DFT results

r²SCAN+U run on Cl2Co2O5Sr3 (space group Ccce) finished: largest atomic moment = 2.79 μB, magnetisation = 0.00 T